Task: estimate the PBEsol+DMFT result for a neutral Rh vacancy in Cr1 Ir2 Rh1 (I-4m2) (supercell of 32 atoms).
Answer: largest lasting moment of a d shell in the paramagnet 1.583 μB and largest instantaneous moment of a d shell 2.569 μB

Task: estimate the PBEsol+DMFT result for a slab model of the (100) surface of Hf1 O1 Ti2 (~9 Å thick, indexed on the ordered crystal's axes, outermost Ti replaced by Mo).
Answer: largest lasting moment of a d shell in the paramagnet 0.192 μB, largest instantaneous moment of a d shell 1.810 μB and mass enhancement of the quasiparticles 1.142

Q: What does PBEsol+DMFT give for a (001)-oriented Co3 Mo1 surface (Pmmn) (8.8 Å thick film)?
A: The largest lasting moment of a d shell in the paramagnet is 0.900 μB, the largest instantaneous moment of a d shell is 1.862 μB and the mass enhancement of the quasiparticles is 1.861.

Task: estimate the PBEsol+DMFT result for Fe substituting for Co (site 5 of 5) in Ru2Rh3Co5 (P3m1) (20% Fe).
Answer: largest lasting moment of a d shell in the paramagnet 1.693 μB and largest instantaneous moment of a d shell 2.421 μB